Crystal	Case	Method	Remark	C-13 isotropic hyperfine constant (A_iso) on the maximum-spin atom, charge state +1 [MHz]
interstitial carbon near the 4H-SiC(1-100)/SiO2 interface	5.7 Å from interface 1 in the amorphous SiO2 layer, with 1 O and 1 Si nearest neighbors at charge +2 versus 1 O and 2 Si at charge -2	HSE06	one site in one model; this method missed its lab check	262.2